Calculated properties

cubic TaMo2 (space group Fd-3m, #227) was studied in derived from Eliashberg theory (on r2SCAN's linear response, with PBEsol's spin-orbit correction), where its defect-free depairing current density j_dp equals 161.8 MA/cm². hexagonal Zr2SnN (10-11) (space group P6_3/mmc, #194) was studied in DFT (PBEsol), where its surface energy γ equals 1.58 J/m^2.